Calculated properties

reaction Rh(hfac)(CO)2(g) + 3 HCOOH(g) → Rh(s) + 10 CO(g) + 1/2 H2(g) + 6 HF(g), hfac: hexafluoroacetylacetonate by ωB97M-V with measured sublimation enthalpies (remark: this method missed its lab check) => change in enthalpy on reaction, ΔH, at 298 K 3.02 eV